Computed values

| Compound | Symmetry | Theory | Mean separation ⟨d⟩ between tin and its 4 closest neighbors [angstrom] |
|---|---|---|---|
| Sn2GeSi3N8 | Pm | GGA-PBE | 2.020 |
| ordered Sn1.5Ge1.5N4 | Pm | GGA-PBEsol | 2.023 |